Simulation summary

Task: estimate the PBEsol+DMFT result for the (101̄0) surface plane of hexagonal CoPt₅ (space group P6̄2m) (8.2 Å film).
Answer: max. long-lived d moment (PM state) 1.713 μ_B and maximum instantaneous local moment of a d shell 1.961 μ_B

Q: What does PBEsol+DMFT give for VReCoPt (space group P2/m)?
A: The max. long-lived d moment (PM state) is 0.222 μ_B, the maximum instantaneous local moment of a d shell is 1.814 μ_B and the quasiparticle mass renormalization is 1.234.

Task: estimate the PBEsol+DMFT result for rhombohedral MgZnPbMnO₆ (space group R3).
Answer: max. long-lived d moment (PM state) 2.954 μ_B and maximum instantaneous local moment of a d shell 3.162 μ_B

Q: What does PBEsol+DMFT give for cubic Rh₃Ni (space group Pm3̄m)?
A: The max. long-lived d moment (PM state) is 0.295 μ_B and the maximum instantaneous local moment of a d shell is 1.306 μ_B.

Q: What does PBEsol+DMFT give for cubic V₁₂AsP₃ (space group Fm3̄)?
A: The max. long-lived d moment (PM state) is 0.139 μ_B, the maximum instantaneous local moment of a d shell is 1.839 μ_B and the quasiparticle mass renormalization is 1.242.

Task: estimate the PBEsol+DMFT result for rhombohedral AgNi₃PdSn (space group R3m).
Answer: max. long-lived d moment (PM state) 0.311 μ_B, maximum instantaneous local moment of a d shell 1.007 μ_B and quasiparticle mass renormalization 2.108

Q: What does PBEsol+DMFT give for a substitutional nitrogen impurity at the phosphorus site in a sheet of CrPO₅ (1 in 4)?
A: The max. long-lived d moment (PM state) is 1.046 μ_B and the maximum instantaneous local moment of a d shell is 1.813 μ_B.

Q: What does PBEsol+DMFT give for a substitutional molybdenum impurity in fcc Au (1 in 27)?
A: The max. long-lived d moment (PM state) is 2.875 μ_B and the maximum instantaneous local moment of a d shell is 3.235 μ_B.

Q: What does PBEsol+DMFT give for a neutral missing molybdenum atom (site 1 of 3) in trigonal Mo₃VS₅Se₃ (space group P3m1) (36-atom cell)?
A: The max. long-lived d moment (PM state) is 0.514 μ_B and the maximum instantaneous local moment of a d shell is 1.841 μ_B.

Q: What does PBEsol+DMFT give for a substitutional manganese impurity at the cobalt site (next to 6 Co and 6 Cu) in rhombohedral Co₄NiCu₃ (space group R3̄m) (1 in 16)?
A: The max. long-lived d moment (PM state) is 3.391 μ_B and the maximum instantaneous local moment of a d shell is 3.581 μ_B.

Q: What does PBEsol+DMFT give for a substitutional gold impurity at the magnesium site in tetragonal MgV₂O₄ (space group I4₁/amd) (1 in 4) (remark: not the ground state)?
A: The max. long-lived d moment (PM state) is 1.906 μ_B and the maximum instantaneous local moment of a d shell is 2.142 μ_B.

Task: estimate the PBEsol+DMFT result for the (111) surface of CrCo3 (space group Pm-3m) (8.0 Å film).
Answer: max. long-lived d moment (PM state) 1.217 μ_B, maximum instantaneous local moment of a d shell 2.534 μ_B and quasiparticle mass renormalization 1.824